Formula; Case; Functional; Result
INT2 for cleavage of the Zr-O bond of the ZrO2 model cluster Zr(OH)3-OZr(OH)3 by HF plus H3O⁺ in aqueous solution; "3 further explicit waters, etchant at 1 mol/L, its parts already together, a path on which the metal first binds the new group; at this point: with the bond whole and a new group other than water on the metal"; B3LYP-D4/C-PCM; "Zr–O distance to the leaving group 2.168 Å; internuclear separation R(Zr–F) of the new bond 1.990 Å; angle between the newly formed bond and the leaving-group bond 89 deg"
the second transition state in the aqueous cleavage of the Zr-O bond of Zr(OH)3-OZr(OH)3 (a cluster model of ZrO2) by HF2⁻; "1 further explicit water, etchant at 1 mol/L, a path on which the metal first binds the new group; at this point: Zr-F forms"; B3LYP-D4/C-PCM; "Zr–O distance to the leaving group 1.990 Å; magnitude of the imaginary vibrational frequency 99 cm-1; Zr···F distance for the bond being formed 3.105 Å; ∠(incoming group···central atom–leaving group) 76 deg"
the first intermediate in the aqueous cleavage of the Zr-O bond of ZrF3-OSi(OH)3 (a cluster model of a silicate of Zr) by HCl; "3 further explicit waters, etchant at 1 mol/L, its parts already together, a path on which the metal first binds the new group; at this point: with the bond whole and a new group other than water on the metal"; B3LYP-D4/C-PCM; "Zr–O distance to the leaving group 2.015 Å; internuclear separation R(Zr–Cl) of the new bond 2.545 Å; angle between the newly formed bond and the leaving-group bond 167 deg"
intermediate state in Zr-O bond cleavage by HCl(aq) in ZrO2 modeled as the cluster Zr(OH)F2-OZr(OH)3; "3 further explicit waters, etchant at 1 mol/L, its parts already together, a path on which the metal first binds the new group; at this point: with the bond whole and a new group other than water on the metal"; B3LYP-D4/C-PCM; "Zr–O distance to the leaving group 2.160 Å; internuclear separation R(Zr–Cl) of the new bond 2.556 Å; angle between the newly formed bond and the leaving-group bond 88 deg"
second intermediate in the aqueous cleavage of the Zr-O bond of Zr(OSiH3)2(OH)-OSiH3 (a cluster model of a silicate of Zr) by HF2⁻; "3 further explicit waters, etchant at 1 mol/L, a path on which the metal first binds the new group; at this point: with the bond whole and a new group other than water on the metal"; B3LYP-D4/C-PCM; Zr–O distance to the leaving group 2.022 Å